Task: estimate the r2SCAN+rVV10 result for C24H24N10O8Zn (P-1).
Answer: computed band gap Eg 2.40 eV

Q: What does DFT-r2SCAN give for IrGe2 (C2/m)?
A: The single-crystal elastic constant C46 is 17.6 GPa.